DFT results

formula, space group, case, functional, remark, result, measured
Ag2ZnSiS4, "Pmn21, no. 31", V(Si), r²SCAN with HSE06 band edges, -, unpaired electrons (charge +2) 0.00; unpaired electrons (charge +1) 1; unpaired electrons (charge 0) 0.00; unpaired electrons (charge -1) 1; unpaired electrons (charge -2) 0.00; unpaired electrons (charge -4) 0.00, -
alpha-quartz SiO2, -, Ga(Si)-Hf(Si) associate, PBE0, Ga_Si–Hf_Si(-1) is lower with its parts further apart, binding energy (positive if they attract) (Ga_Si(-1) + Hf_Si(0) → Ga_Si–Hf_Si(-1)) -0.16 eV, -
rocksalt KH, -, "vacancy-mediated hydrogen self-diffusion, 1+ charge state", CCSD(T) embedded in RPA+, -, "migration barrier (one hop, over the shortest distance, 4.00 Å) 0.46 eV", -
(110) SrMg2NiF8 surface, "Cmmm, no. 65", "outermost layer half a layer of Mg, subsurface F", r²SCAN+U, -, outer atoms move out from slab middle (Mg) -1.39 Å, -
(010) wurtzite-kesterite Cu2ZnSiS4 surface, -, "outermost layer CuZnS2, subsurface SiS", r2SCAN, -, outer atoms move out from slab middle (Zn) -0.61 Å; outer atoms move out from slab middle (S) 0.10 Å; outer atoms move out from slab middle (Cu) -0.57 Å, -
Ag2GaAlO4, P-3m1, Si on Ga's site, r²SCAN with HSE06 band edges, -, transition level above valence band (+1/0) 2.37 eV; transition level below conduction band (+1/0) 0.06 eV, -
wurtzite AlN, P63mc, Mn on Al's site, r2SCAN, -, transition level above valence band (+2/+1) 0.60 eV; transition level above valence band (+1/0) 1.22 eV; transition level above valence band (0/-1) 2.08 eV, "AlN (P63mc): defect level above the valence band 2.6 eV (for Mn, deep acceptor, photoionization absorption bands)"
(100) Cu3In3SiSe8 surface, "P-4, no. 81", "outermost layer half a layer of CuIn2, subsurface 2 Se, from the bulk band edges", r²SCAN+rVV10, -, ionization potential 5.3 eV, -
(001) β-BaCu2S2 surface, -, "outermost layer half a layer of Ba, subsurface S", r2SCAN, "The ionisation energy lies outside the usual range, so it may be wrong", surface energy 0.7 J/m², -
(110) cubic BaF2 surface, -, "outermost layer half a layer of BaF2, subsurface BaF2", r2SCAN, -, surface energy 0.5 J/m², "BaF2 (Fm-3m): surface energy 0.28 J/m² (single crystal, solid-vapour)"
Al2MoO6, P42/mnm, interstitial H, r²SCAN with HSE06 band edges, further charges may be stable, zero phonon line (hole capture at charge 0) 1.75 eV; relaxation energy (hole capture at charge 0) 0.85 eV; mean phonon energy (hole capture at charge 0) 80 meV; lower bound on the Huang Rhys factor (hole capture at charge 0) 10.7; classical barrier to nonradiative capture (hole capture at charge 0) 0.24 eV; emission peak if radiative (hole capture at charge 0) 0.90 eV, -
ordered AgSn0.5Ge0.5S2, "Pmn21, no. 31", "Sb(Ge), in the growth limit that most favours this defect", r²SCAN with HSE06 band edges, -, formation energy with Fermi level at valence band top (charge +1) 0.04 eV; formation energy with Fermi level at valence band top (charge 0) 1.33 eV; formation energy with Fermi level at valence band top (charge -1) 2.42 eV, -